Computed values

[r²SCAN] tetragonal Be3IrNi (I4mm, no. 107): formation enthalpy = -0.47 eV per atom
[GGA-PBEsol] Ir3Be2Si (P-3m1): density = 15.12 g/cc, electronic density of states at the Fermi level N(E_F) = 0.15 per eV per atom
[r²SCAN] CaAu5 (F-43m): atomic volume = 19.7 Å³/atom
[GGA-PBEsol] trigonal ordered AgTe1.5Se0.5 (P-3m1, no. 164), wavelength: 633, thickness: 10: C* = 1, solar-weighted absorptance of a planar surface = 22 %, daylight transmittance at a film thickness of 10 nm = 18 %, width of the spectral range with hyperbolic behavior = 0.00 eV, polarised reflectance contrast ΔR at 633 nm = 7 points, mean absorption cross section per unit volume of a small sphere in water at wavelengths from 400 to 700 nm = 12.0 μm² per μm³